Simulation summary

We ran r²SCAN+rVV10//rev-vdW-DF2 on the reaction cyclo[CH(SiH2)CHCHCHCH]* → cyclo[CH(SiH)CHCHCHCH]* + H* on Si-terminated C49-TiSi2(021) (axes a < c < b) (remark: not checked against measurements) and found that its reaction energy at infinite separation of the adsorbed species is -0.57 eV.
When the reaction Ru(PhEt)(chd)* → Ru(cyclo[CH2CHCHCHCHCH])(PhEt)* + H* on Ru(0001) (PhEt: ethylbenzene, chd: 1,3-cyclohexadiene) is calculated with optB88-vdW//rev-vdW-DF2 (remark: this method puts whole depositions too far uphill), the reaction energy at infinite separation of the adsorbed species is -1.96 eV.
We ran rev-vdW-DF2 on the H-transfer step from adsorbed CH₃CH to the Cu(111) surface, CH₃CH* → CH₃C* + H* (remark: not checked against measurements) and found that its reaction energy at infinite separation of the adsorbed species is 0.17 eV.
We ran RPBE//rev-vdW-DF2 on the surface reaction RhH(PF₃)* → Rh(PF₃)* + H* on the Si-terminated MnP-type RhSi(011) surface (axes b < a < c) (remark: this method puts whole depositions too far uphill) and found that its reaction energy at infinite separation of the adsorbed species is 0.14 eV.
When the reaction Ti(N(CH3)2)(NH2)(Cp)* → Ti(N(CH3)2)Cp(NH)* + H* on N/Ti-terminated TiN(100) is calculated with r²SCAN+rVV10//rev-vdW-DF2 (remark: this method puts whole depositions too far uphill), the reaction energy at infinite separation of the adsorbed species is 0.18 eV.
When the reaction Si2H6(g) → SiH3* + SiH3* (dissociative adsorption; the two halves go to facing atoms of two dimer rows) at whichever two nearby dimer atoms give the lowest path (bare Si and bare Si) on biaxially strained (−1.5%) clean Si(001)-(2×1) (2.29 nm² cell) is calculated with rev-vdW-DF2//r²SCAN+rVV10 (remark: not checked against measurements; a state with two lone dangling bonds may have a lower, spin-polarized form), the energy of the product relative to the separated reactants is -1.75 eV.
We ran RPBE//rev-vdW-DF2 on the elementary step cyclo[CH₂CH₂CH₂CH₂CH₂CH]* → cyclo[CH₂CH₂CH₂CH₂CHCH]* + H* on the Mo(111) surface (remark: not checked against measurements) and found that its reaction energy at infinite separation of the adsorbed species is -0.05 eV.
We ran rev-vdW-DF2 on the reaction Ru(chd)(CO)3* → Ru(cyclo[CH2CHCHCHCHCH])(CO)3* + H* on Al-terminated RuAl(100) (chd: 1,3-cyclohexadiene) (remark: this method puts whole depositions too far uphill; an adsorbed state has a lower form, perhaps behind a barrier) and found that its reaction energy at infinite separation of the adsorbed species is -0.47 eV.
We ran ωB97M-V//r²SCAN+rVV10 on the reaction [CHO2]* + HfCl4 → Cl* + [CHO2]HfCl3 at a full inhibitor layer of HCOOH (bound by HCOOH + OH* → CHO2* + H2O; 4.1 per nm²), less one molecule per cell, on amorphous SiO₂ with 4.1 OH/nm² (1.45 nm² cell) (remark: not checked against measurements; one patch of a glass that a learned potential made; the slab has a lower form) and found that its reaction energy from the separated reactants to the adsorbed products is -1.10 eV and its overall reaction energy, separated reactants to separated products is 0.14 eV.
We ran rev-vdW-DF2 on Pt(CH₃)(ads) → Pt(ads) + CH₃(ads) on PtSi(011) (Si termination, axis order b < a < c) (remark: this method puts whole depositions too far uphill) and found that its reaction energy at infinite separation of the adsorbed species is -0.53 eV.
When the reaction O-H* + MoO2Cl2 → O-MoO2Cl* + HCl at a full inhibitor layer of iodoethane (bound by EtI + H* → C2H5* + HI; 4.5 per nm²) on amorphous Al₂O₃ with 7.2 OH/nm² (1.11 nm² cell) is calculated with optB88-vdW//r²SCAN+rVV10 (remark: not checked against measurements; one patch of a glass that a learned potential made; the slab has a lower form), the reaction energy from the separated reactants to the adsorbed products is -0.58 eV.
We ran optB88-vdW//rev-vdW-DF2 on F ligand detachment on Al-terminated Al₃Ta(110) (Al(CH₃CH(CH₂)CH₃)F → Al(CH₃CH(CH₂)CH₃) + F, all species adsorbed) (remark: this method puts whole depositions too far uphill) and found that its reaction energy at infinite separation of the adsorbed species is 0.66 eV.